Calculated properties

Task: estimate the r²SCAN+rVV10 result for ordered Cs0.5Rb0.5KPdP2 (Amm2).
Answer: crystallographic density D_x 3.89 g cm⁻³, energy relative to the most stable decomposition products 2 meV per atom and cohesive energy per atom 3.31 eV/atom

Q: What does r²SCAN+D4 give for Zr3Te2 (I4/mmm)?
A: The shear modulus is 34 GPa and the Young's modulus is 82 GPa.

Q: What does Boltzmann equation in r²SCAN give for ScNb3O6 (P6_322) (temperature: 300)?
A: The BTE-calculated mean phonon thermal conductivity κ_ph at 300 K using the r²SCAN functional is 26.13 W m⁻¹ K⁻¹, the minimum principal component of κ_ph(300 K) from the BTE at the r²SCAN level is 11.65 W m⁻¹ K⁻¹, the κ_L,max/κ_L,min at 300 K (r2SCAN, BTE) is 2.86, the r2SCAN Boltzmann-equation mean phonon linewidth relative to frequency at 300 K is 0.66 % and the wave-like tunneling fraction of the lattice thermal conductivity at 300 K from the Boltzmann transport equation with r2SCAN is 1.57 %.

Task: estimate the strained cells' levels (r²SCAN, without spin-orbit coupling) result for half-Heusler ZrPdPb (F-43m) (temperature: 900, bands: hse06, carriers: electrons, doping: 19).
Answer: conduction-band deformation potential 0.8 eV

Task: estimate the r²SCAN's bands fitted to HSE06's (with spin-orbit coupling) result for Ag3Ge2Si3P6 (I-43m) (temperature: 900, bands: hse06, carriers: electrons, doping: 19).
Answer: bandgap of the input band structure (HSE06 with SOC) 0.83 eV

Q: What does DFT (r2SCAN) give for TlBaLaSc2Se2S4 (Cc)?
A: The net magnetization is 0.00 μ_B/atom.

Task: estimate the linear response in r²SCAN result for HfNb5Mo6 (P4/mmm).
Answer: λ_e-ph 0.67

Q: What does DFT (r2SCAN) give for a CaIn4Sn4(110) slab (I4/mmm)?
A: The surface energy γ is 0.35 J m⁻².

Q: What does AMSET without the carriers' screening of phonons (r²SCAN's bands fitted to HSE06's, with spin-orbit coupling) give for ordered Rb0.5Na0.5SnSb (P3m1) (temperature: 600, bands: hse06, carriers: electrons, doping: 19)?
A: The AMSET-predicted Seebeck coefficient α at 600 K for 10¹⁹ cm⁻³ electron doping is -358 μV/K, the peak n-type thermoelectric power factor S²σ at 600 K from AMSET is 39.8 μW/(cm K²), the (S²σ)_max along the best-performing axis (n-type, T = 600 K, AMSET) is 49.2 μW/(cm K²), the ratio of the maximum n-type power factor along the best axis to the worst-axis power factor at the same carrier concentration (AMSET, 600 K) is 2.3 and the maximum n-type thermoelectric figure of merit at 600 K for an assumed κ_L is 1.26.

Q: What does DFT (r2SCAN) give for ordered BeIn0.5Ga1.5SnAs4 (P-4)?
A: The E_f is -0.34 eV/atom.

Q: What does r²SCAN+rVV10, harmonic give for Li2SrSiTe4 (I-42m)?
A: The r2SCAN-calculated lowest optical vibrational frequency at Γ (minus sign for imaginary modes) is 53 cm-1, the r2SCAN maximum zone-center phonon frequency without the nonanalytic correction is 358 cm-1, the softest cell-doubling zone-boundary phonon in r2SCAN (imaginary frequencies given as negative) is 41 cm-1, the softest unstable phonon frequency calculated with the r2SCAN functional (negative, or 0 if there is none) is 0 cm-1, the ω_max (r2SCAN) is 393 cm-1 and the avg. phonon freq. (DFT, r2SCAN) is 165 cm-1.

Q: What does DFT (r2SCAN) give for Sr2Se7O16 (P1)?
A: The shear modulus is 10 GPa and the Young's modulus is 24 GPa.